Calculations on zavaritskite (bismuth oxide fluoride) with r2SCAN shifted to the HSE06 gap + SOC yield a RI (long-wavelength limit) of 2.18, an ion-clamped dielectric constant of 4.77, a n(589 nm) of 2.26, an optical birefringence (λ → ∞) of 0.111, a birefringence (λ = 589 nm) of 0.129 and a ν$_d$ of 20. As measured, it has a refractive index of 2.213 (zavaritskite, at 589 nm).
With r2SCAN+rVV10 shifted to the HSE06 gap, we obtain for germanium(IV) sulfide (space group P4$_2$/nmc) a RI (long-wavelength limit) of 2.41, an ion-clamped dielectric constant of 5.83, a n(589 nm) of 2.54, an optical birefringence (λ → ∞) of 0.032, a birefringence (λ = 589 nm) of 0.014 and a direct-transition absorption onset at α = 1 × 10⁴ cm⁻¹ of 2.59 eV. In experiments on GeS2 (amorphous), the refractive index is 2.2 (at 589 nm).
With r2SCAN+rVV10 shifted to the HSE06 gap, we obtain for PbTl$_3$Na$_3$Cl$_8$ (space group R-3m) a RI (long-wavelength limit) of 1.89, an ion-clamped dielectric constant of 3.56, a n(589 nm) of 1.94, an optical birefringence (λ → ∞) of 0.033, a birefringence (λ = 589 nm) of 0.036 and a ν$_d$ of 24.
Calculations on zinc silicofluoride (space group R-3) with r2SCAN shifted to the HSE06 gap yield a RI (long-wavelength limit) of 1.42, an ion-clamped dielectric constant of 2.01, a n(589 nm) of 1.42, an optical birefringence (λ → ∞) of 0.000, a birefringence (λ = 589 nm) of 0.000 and a ν$_d$ of 130.